First-principles data

| Crystal | System | Theory | Remark | Result |
|---|---|---|---|---|
| (101)-oriented α-cristobalite SiO2 with a single-silanol surface concentration of 4.9 × 10¹⁴ cm⁻² | N atom (in C2H6NSi; bonded to 2 C and Si; accepting an H bond from O) of the adsorbed product of the step O-SiH(NMe2)2* → O-SiH(NMeCH2)* + HNMe2 (earlier: SiH(NMe2)3 binds at O-H and loses NMe2 as HNMe2), at a coverage of 0.61/nm² | HSE06 ΔSCF on r2SCAN+rVV10 geometries | its lab check passed, but had no case like this; the product may have lower forms | core-level N 1s binding energy (from the vacuum level of the adsorbate-free surface, calibrated to one measured line) 404.48 eV |
| NH2/NH-terminated β-Si3N4(0001) with 6.0 NH2 nm⁻² and 6.0 NH nm⁻² | surface N atom (bonded to 2 H and Si, and to Hf of the adsorbate; donating an H bond to N; level with the adsorbate-free surface's top heavy atom; one of 2 alike) beside the adsorbed product of the step Hf-N-H* + WF6 → Hf-N-WF5* + HF (earlier: HfCl4 binds at N-H and loses Cl as HCl, then NH3 replaces the grafted group's Cl with NH2, releasing HCl (three times)), at a coverage of 0.67/nm² | r2SCAN ΔSCF on r2SCAN+rVV10 geometries | its lab check passed, but had no case like this; the product may have lower forms | core-level N 1s binding energy (from the vacuum level of the adsorbate-free surface, calibrated to one measured line) 402.61 eV; core-level N 1s binding-energy shift (relative to the substrate's own line) 2.19 eV; initial-state part of the N 1s shift (relative to the substrate's own line) 1.50 eV; final-state (screening) part of the N 1s shift (relative to the substrate's own line) 0.69 eV |